{"compound": "Sr3TiRu2O9", "space_group": "Cmmm", "system": "+1.5% uniaxial strain along [100]", "method": "DFT (PBE)", "longest Ru–neighbour distance in the first coordination sphere [Å]": 1.998, "average lateral strain [%]": -0.450}
{"compound": "SrCd2S3", "space_group": "Cmmm", "method": "PBE+D3", "heat of formation [eV/atom]": -1.0}
{"compound": "GaAlNSb", "space_group": "Pmm2", "method": "DFT (PBE)", "remark": "without LO-TO splitting", "highest-frequency Γ mode without LO–TO splitting [1/cm]": 701}
{"compound": "Li6S2HI", "space_group": "C2", "system": "+1.5% biaxial strain in the (001) plane", "method": "PBEsol+D3", "directionally averaged hole effective mass (harmonic mean) [m0]": 1.121, "strain energy Es [meV atom⁻¹]": 1.394, "mean biaxial stress (tension positive) [GPa]": 0.806}
{"compound": "NdCoGa", "space_group": "Pnma", "method": "DFT (PBE)", "heat of formation [eV/atom]": -0.4}
{"compound": "GaAlAs2", "space_group": "P3m1", "system": "+2.4% biaxial strain in the (0001) plane", "method": "DFT (PBE)", "effective mass of electrons [m0]": 0.04}
{"compound": "BaMgSe2", "space_group": "R-3m", "system": "at 2 GPa", "method": "DFT (PBE)", "remark": "without LO-TO splitting", "highest-frequency Γ mode without LO–TO splitting [1/cm]": 237}
{"compound": "Sn2PtSe6", "space_group": "P-3m1", "method": "PBE+D3(BJ)", "volume [Å3/atom]": 23}
{"compound": "B2 AlPd", "space_group": "Pm-3m", "observed": "AlPd (phase not stated): formation enthalpy = -180 kJ/mol, or -0.95 eV/atom", "method": "DFT (PBE)", "heat of formation [eV/atom]": -0.9}
{"compound": "Al5Co3", "space_group": "Im-3m", "method": "DFT-LDA", "remark": "doubtful: it includes the strain energy of another functional's geometry", "heat of formation [eV/atom]": -0.4}
{"compound": "PbZnSSe", "space_group": "P3m1", "system": "+1.5% uniaxial strain along [0001]", "method": "rev-vdW-DF2", "volume [Å3/atom]": 25}
{"compound": "HfZr3CN3", "space_group": "Amm2", "system": "-3.6% uniaxial strain along [001]", "method": "r2SCAN meta-GGA", "volume [Å3/atom]": 12}
{"compound": "Cu7Zn", "space_group": "P2/m", "method": "r2SCAN meta-GGA", "N(E) within ~0.2 eV of EF [states/eV per atom]": 0.305}
{"compound": "Co4Ni3Cu", "space_group": "Pmmm", "method": "EAM (force field)", "lowest Γ-point phonon frequency excluding acoustic modes (imaginary reported as negative) [1/cm]": 146.4}
{"compound": "In4PAs3", "space_group": "R3m", "method": "GFN1-xTB (tight binding)", "C44 [GPa]": 13.20}
{"compound": "Ag3Cu3Sn2", "space_group": "Pm", "system": "-0.75% biaxial strain in the (001) plane", "method": "DFT (PBEsol)", "longest Sn–neighbour distance in the first coordination sphere [Å]": 3.348, "strain along the (001) plane normal [%]": 1.252}
{"compound": "ScNbSi2", "space_group": "Amm2", "method": "PET-OMat-S (machine-learned potential)", "heat of formation [eV/atom]": -0.4}
{"compound": "2H-AgGaO2", "space_group": "P63/mmc", "method": "DFT (PBEsol)", "relative energy E_rel (reference: I-42d structure) [meV atom⁻¹]": -125.5}
{"compound": "ordered W0.4Mo0.6", "space_group": "C2/m", "system": "-1.5% uniaxial strain along [100]", "method": "SevenNet-0 (machine-learned potential)", "strain energy Es [meV atom⁻¹]": 1.099, "longitudinal stress in uniaxial tension (+) or compression (−) [GPa]": -1.587}
{"compound": "Na6CS", "space_group": "R-3m", "method": "TPSS", "N(E) within ~0.2 eV of EF [states/eV per atom]": 0.152}
{"compound": "Ru4PbSi3", "space_group": "R3", "method": "MACE-MPA-0 (machine-learned potential)", "K0 [GPa]": 152}
{"compound": "LiNbO3-type NiTiO3", "observed": "NiTiO3 (trigonal, R-3): ordered moment = 2.2 μB (for Ni, 4.2 K)", "method": "DFT (PBE)", "highest spin magnetic moment among all atomic sites [μ_B]": 1.429}
{"compound": "Hg2ZnS2Se", "space_group": "P3m1", "system": "-2% uniaxial strain along [1-100]", "method": "DFT (PBE)", "remark": "without LO-TO splitting", "highest-frequency Γ mode without LO–TO splitting [1/cm]": 274}
{"compound": "Pb2CGe", "space_group": "P3m1", "method": "DFT (PBEsol)", "heat of formation [eV/atom]": 1.0}